DFT results

At the r2SCAN+rVV10 level, CsRbPdGe₂(010) (space group P1̄) shows a work function of 1.6 eV. At the r²SCAN level, the (010) surface of Sr2Fe4GeAs3 (space group Pmn21) shows a work function of 1.4 eV.